According to r2SCAN, Sn2La3Ge2 in Immm has a R at λ = 450 nm of 46 %, a R at λ = 550 nm of 44 %, a R at λ = 633 nm of 43 % and a R at λ = 650 nm of 45 %. According to r2SCAN, CaYCu2 in Fm-3m has a R at λ = 450 nm of 33 %, a R at λ = 550 nm of 44 %, a R at λ = 633 nm of 41 % and a R at λ = 650 nm of 44 %. According to r2SCAN, SrIr3 in R-3m has a R at λ = 450 nm of 59 %, a R at λ = 550 nm of 64 %, a R at λ = 633 nm of 65 % and a R at λ = 650 nm of 66 %. At the r2SCAN level, Y2Zn3In3 in Pmmm shows a R at λ = 450 nm of 68 %, a R at λ = 550 nm of 69 %, a R at λ = 633 nm of 68 % and a R at λ = 650 nm of 68 %. According to r2SCAN, ZnFe2V in Fm-3m has a R at λ = 450 nm of 54 %, a R at λ = 550 nm of 58 %, a R at λ = 633 nm of 52 % and a R at λ = 650 nm of 51 %. According to r2SCAN, CuPtRhSc in F-43m has a R at λ = 450 nm of 48 %, a R at λ = 550 nm of 61 %, a R at λ = 633 nm of 62 % and a R at λ = 650 nm of 61 %. According to r2SCAN, CuIr2Ru in P4/mmm has a R at λ = 450 nm of 72 %, a R at λ = 550 nm of 73 %, a R at λ = 633 nm of 72 % and a R at λ = 650 nm of 73 %. According to r2SCAN, MoSc2 in P4/nmm has a R at λ = 450 nm of 48 %, a R at λ = 550 nm of 50 %, a R at λ = 633 nm of 51 % and a R at λ = 650 nm of 52 %. At the r2SCAN level, IrRhHf in P63/mmc shows a R at λ = 450 nm of 55 %, a R at λ = 550 nm of 47 %, a R at λ = 633 nm of 50 % and a R at λ = 650 nm of 50 %. At the r²SCAN+rVV10 level, RhY2Te in R3m shows a R at λ = 450 nm of 43 %, a R at λ = 550 nm of 37 %, a R at λ = 633 nm of 39 % and a R at λ = 650 nm of 41 %. According to r²SCAN+rVV10, Sr4As2N in I4/mmm has a R at λ = 450 nm of 25 %, a R at λ = 550 nm of 19 %, a R at λ = 633 nm of 15 % and a R at λ = 650 nm of 14 %. At the r2SCAN level, InRh2Ca in Fm-3m shows a R at λ = 450 nm of 48 %, a R at λ = 550 nm of 54 %, a R at λ = 633 nm of 52 % and a R at λ = 650 nm of 50 %.